Computed values

scalar-relativistic r²SCAN run on two-atom system of uncharged Kr and W in free space, lowest electronic state found, head-on collision, by centre-of-mass energy (remark: not checked against measurements) finished: apsis of the collision at 300 eV = 0.932 Å, apsis of the collision at 1000 eV = 0.686 Å, apsis of the collision at 3000 eV = 0.507 Å
RPBE + transition-state theory with r²SCAN vibrations run on Al adatom on Al/Cu-terminated D513 Cu2Al3(11-20), ideal cut (remark: the same calculation in r2SCAN missed its lab check on pure metals' adatoms; this ideal face wouldn't be stable in equilibrium) finished: log10 of the single-defect diffusivity in the [001] direction in cm² s⁻¹ at 300 °C = -5.3